r²SCAN predicts that Pt5Ag3 [Amm2] has a compression modulus of 195 GPa.
r²SCAN gives In1 Sn2 Y1 [P4/mmm, no. 123] an Y 4d projected DOS at the Fermi level (states/eV per Y atom) of 0.45, an In 5s projected DOS at the Fermi level (states/eV per In atom) of 0.14, an In 5p projected DOS at the Fermi level (states/eV per In atom) of 0.22, a Sn 5s projected DOS at the Fermi level (states/eV per Sn atom) of 0.064 and a Sn 5p projected DOS at the Fermi level (states/eV per Sn atom) of 0.34.
r²SCAN predicts that Ba2 Ga3 Ni2 [C2/m, no. 12] has a CIE L* of 76, a CIELAB red-green coordinate a* of -3, a yellowness (b*) of 5 and a chroma (C*ab) of 6.
r²SCAN+U gives Mg6 Mn1 O8 Zn1 [P4/mmm, no. 123] a dNN(Zn–O) of 2.07 Å, a dNN(Mg–O) of 2.10 Å and a dNN(Mn–O) of 2.13 Å.
r²SCAN predicts that Na2Mn2TaSe6 [C2/m] has a zz component of the Na electric-field-gradient tensor in its principal axis system of -0.33 ×10²¹ V/m², an electric field gradient asymmetry η at the sodium nucleus of 0.38, an absolute value of the nuclear quadrupole coupling constant of sodium of 0.840 MHz, a maximum sodium nuclear quadrupole resonance (NQR) frequency of 0.430 MHz, a zz component of the Mn electric-field-gradient tensor in its principal axis system of 1.32 ×10²¹ V/m² and an electric field gradient asymmetry η at the manganese nucleus of 0.45.
r²SCAN+U+rVV10 predicts that CsLiMnCl6 [P312] has a manganese site moment of 3.16 Bohr magnetons and a chlorine site moment of -0.05 Bohr magnetons.
r²SCAN shifted to the HSE06 gap gives As1 Li6 P1 [P-6m2, no. 187] an ordinary refractive index at 589 nm of 2.77 and a n (E ∥ c, λ = 589 nm) of 2.87.
r²SCAN predicts that TiAl12 [Im-3] has a calculated bandgap of 0.00 eV.
r²SCAN predicts that KIF6 [R-3] has a calculated smallest direct gap including spin–orbit coupling (SOC) of 3.87 eV.
r²SCAN gives Pb3 Y5 [P6_3/mcm, no. 193] a modulus of hydrostatic compression of 61.4 GPa.
r²SCAN predicts that Ni2 Si3 Ti3 [Cmcm, no. 63] has an unscreened intraband plasma energy of 2.96 eV, a lowest bare plasma energy over all polarisations of 2.54 eV, a lowest plasmon energy of 18.98 eV, a solar absorptance αs (opaque) of 47 %, a visible light transmittance of a 10 nm film of 24 % and a width of the energy range where the principal components of Re ε differ in sign of 0.00 eV.
r²SCAN gives Pd2 Sc1 Zn1 [I4/mmm, no. 139] a mean net atomic charge of Sc from Bader analysis of 1.62 e, a mean net atomic charge of Pd from Bader analysis of -0.86 e and a mean net atomic charge of Zn from Bader analysis of 0.10 e.